Task: estimate the r2SCAN+rVV10 result for LaBaPI2 (P-6m2, hexagonal) (6 GPa).
Answer: theoretical bandgap 0.18 eV

Task: estimate the DFT (PBEsol) result for lanthanum yttrium nitride (LaYN2) (C2/m, monoclinic) (+1.5% [010]/[001] shear strain).
Answer: theoretical bandgap 0.00 eV

Q: What does r2SCAN meta-GGA give for In4Al4P4Sb3As (R3m) (-1% biaxial strain in the (0001) plane)?
A: The theoretical bandgap is 0.70 eV.

Task: estimate the HSE06 hybrid DFT result for HfSSe (P3m1, trigonal) (+1.5% (0001) biaxial strain).
Answer: theoretical bandgap 1.41 eV

Task: estimate the HSE06 hybrid DFT result for indium gallium aluminum arsenide (In2GaAlAs4) (P3m1, trigonal).
Answer: theoretical bandgap 0.73 eV

Q: What does rev-vdW-DF2 give for CuGeSb2S5 (P3m1, trigonal) (-0.5% (0001) biaxial strain)?
A: The theoretical bandgap is 0.00 eV.

Task: estimate the B3LYP result for SnTiS2Se2 (P3m1) (remark: doubtful: the step to a band edge, which was taken from another method's bands, may not hold here).
Answer: theoretical bandgap 1.28 eV

Task: estimate the HSE06 hybrid DFT result for Hf2TiGeO8 (P2/m).
Answer: theoretical bandgap 3.75 eV